Calculated properties

r²SCAN gives NbFeP (space group #62) a ρ of 7.91 g/cm³, an energy of cohesion of 5.61 eV atom⁻¹ and a density of states at the Fermi energy of 0.257 per eV per atom. r²SCAN gives Er4Hf3O12 (space group P-1) a ρ of 9.53 g/cm³ and a decomposition energy (negative if stable) of -32 meV atom⁻¹. r²SCAN predicts that YRu3Si2 (space group #191) has a ρ of 7.77 g/cm³, a decomposition energy (negative if stable) of 112 meV atom⁻¹, an energy of cohesion of 6.09 eV atom⁻¹ and a density of states at the Fermi energy of 0.59 per eV per atom. r²SCAN predicts that LaCoGe2 (space group #63) has a ρ of 7.29 g/cm³, a decomposition energy (negative if stable) of 23 meV atom⁻¹, an energy of cohesion of 4.73 eV atom⁻¹ and a density of states at the Fermi energy of 0.43 per eV per atom. r²SCAN gives PtAu2 (space group I4/mmm) a ρ of 19.52 g/cm³, a decomposition energy (negative if stable) of 34 meV atom⁻¹, an energy of cohesion of 4.11 eV atom⁻¹ and a density of states at the Fermi energy of 0.42 per eV per atom. r²SCAN predicts that LiHS (space group #129) has a ρ of 1.29 g/cm³, a decomposition energy (negative if stable) of 31 meV atom⁻¹ and an energy of cohesion of 3.13 eV atom⁻¹. Experiment gives LiHS (P42/mmc) a density of 1.38 g/cm³. r²SCAN gives B4SeS3 (space group #156) a ρ of 2.98 g/cm³, a decomposition energy (negative if stable) of 25 meV atom⁻¹ and an energy of cohesion of 4.90 eV atom⁻¹. r²SCAN gives Mg5Ga3 (space group P-31m) a ρ of 3.23 g/cm³, a decomposition energy (negative if stable) of 229 meV atom⁻¹, an energy of cohesion of 2.06 eV atom⁻¹ and a density of states at the Fermi energy of 0.38 per eV per atom. r²SCAN predicts that NaLa3I4 (space group #164) has a ρ of 5.92 g/cm³, a decomposition energy (negative if stable) of 41 meV atom⁻¹, an energy of cohesion of 3.51 eV atom⁻¹ and a density of states at the Fermi energy of 0.34 per eV per atom. r²SCAN predicts that TaAl (space group P4/mmm) has a ρ of 10.43 g/cm³, a decomposition energy (negative if stable) of 51 meV atom⁻¹, an energy of cohesion of 6.05 eV atom⁻¹ and a density of states at the Fermi energy of 0.37 per eV per atom. r2SCAN+rVV10 predicts that ilmenite-type MgGeO3 (space group R-3) has a ρ of 5.00 g/cm³, a decomposition energy (negative if stable) of 0 meV atom⁻¹ and an energy of cohesion of 5.29 eV atom⁻¹. As measured, it has a density of 4.97 g/cm³ (ilmenite). r2SCAN+D4 predicts that LiICl2 (space group #166) has a ρ of 3.17 g/cm³ and a decomposition energy (negative if stable) of 69 meV atom⁻¹. r²SCAN predicts that AcPO4 (space group #180) has a ρ of 5.07 g/cm³, a decomposition energy (negative if stable) of 47 meV atom⁻¹ and an energy of cohesion of 6.33 eV atom⁻¹. r²SCAN predicts that RbTlI4 (space group I4mm) has a ρ of 4.60 g/cm³, a decomposition energy (negative if stable) of 22 meV atom⁻¹ and an energy of cohesion of 2.15 eV atom⁻¹. r2SCAN+rVV10 gives PbSn3S4 (space group #36) a ρ of 5.75 g/cm³ and an energy of cohesion of 3.79 eV atom⁻¹. r2SCAN+rVV10 gives CsBa2Br4Cl (space group #140) a ρ of 4.47 g/cm³, a decomposition energy (negative if stable) of 44 meV atom⁻¹ and an energy of cohesion of 4.05 eV atom⁻¹. r2SCAN+rVV10 predicts that ZrTiTe2 (space group #164) has a ρ of 7.04 g/cm³, a decomposition energy (negative if stable) of 80 meV atom⁻¹, an energy of cohesion of 4.85 eV atom⁻¹ and a density of states at the Fermi energy of 0.42 per eV per atom. r²SCAN gives LaPtAuCd2 (space group I4mm) a ρ of 11.04 g/cm³, an energy of cohesion of 3.74 eV atom⁻¹ and a density of states at the Fermi energy of 0.515 per eV per atom. r²SCAN predicts that Nb2O5 (space group #42) has a ρ of 4.43 g/cm³, a decomposition energy (negative if stable) of 20 meV atom⁻¹ and an energy of cohesion of 6.74 eV atom⁻¹. In the lab, Nb2O5 (phase not stated) shows a density of 4.55 g/cm³ and a cohesive energy of 6.85 eV per atom (atomization enthalpy at 298 K, from measured heats, thermochemical cycle). PBEsol gives cubic antiperovskite MgNi3C a ρ of 6.57 g/cm³ and a density of states at the Fermi energy of 1.07 per eV per atom. r²SCAN predicts that NaHS (space group #160) has a ρ of 1.84 g/cm³, a decomposition energy (negative if stable) of -87 meV atom⁻¹ and an energy of cohesion of 2.93 eV atom⁻¹. When NaHS (rhombohedral, R-3m) is measured, the density is 1.79 g/cm³. r2SCAN+rVV10 predicts that BiPoI (space group #164) has a ρ of 7.63 g/cm³, a decomposition energy (negative if stable) of 11 meV atom⁻¹ and an energy of cohesion of 2.50 eV atom⁻¹. r2SCAN+rVV10 predicts that HgSn2Br6 (space group C2/m) has a ρ of 5.73 g/cm³, a decomposition energy (negative if stable) of 6 meV atom⁻¹ and an energy of cohesion of 2.57 eV atom⁻¹. r²SCAN predicts that Tb4N2Se3 (space group #12) has a ρ of 7.18 g/cm³ and a decomposition energy (negative if stable) of -17 meV atom⁻¹. r²SCAN gives Ba3PbN (space group #123) a ρ of 6.12 g/cm³, a decomposition energy (negative if stable) of 57 meV atom⁻¹, an energy of cohesion of 3.42 eV atom⁻¹ and a density of states at the Fermi energy of 0.61 per eV per atom. r²SCAN predicts that Tl2Ba3I8 (space group #5) has a ρ of 5.23 g/cm³, a decomposition energy (negative if stable) of 26 meV atom⁻¹ and an energy of cohesion of 3.22 eV atom⁻¹. r2SCAN+rVV10 predicts that Ge2TeSe (space group #166) has a ρ of 5.57 g/cm³, a decomposition energy (negative if stable) of 20 meV atom⁻¹ and an energy of cohesion of 3.46 eV atom⁻¹. r²SCAN predicts that Sc3AlN (space group Pm-3m) has a ρ of 3.42 g/cm³, a decomposition energy (negative if stable) of -81 meV atom⁻¹, an energy of cohesion of 5.29 eV atom⁻¹ and a density of states at the Fermi energy of 0.48 per eV per atom. r²SCAN gives MoB2 (space group #194) a ρ of 6.81 g/cm³, a decomposition energy (negative if stable) of 104 meV atom⁻¹ and a density of states at the Fermi energy of 0.17 per eV per atom. As measured, MoB2 (phase not stated) has a density of 7.78 g/cm³ (X-ray density from lattice constants). optB86b-vdW gives (NO2)BF4 (space group P1) a ρ of 2.29 g/cm³ and a decomposition energy (negative if stable) of 10 meV atom⁻¹. r²SCAN gives CeThO4 (space group #141) a ρ of 8.60 g/cm³, a decomposition energy (negative if stable) of 8 meV atom⁻¹ and an energy of cohesion of 7.49 eV atom⁻¹. r2SCAN+rVV10 predicts that YThCCl2 (space group #156) has a ρ of 5.85 g/cm³, a decomposition energy (negative if stable) of 31 meV atom⁻¹, an energy of cohesion of 5.96 eV atom⁻¹ and a density of states at the Fermi energy of 0.42 per eV per atom.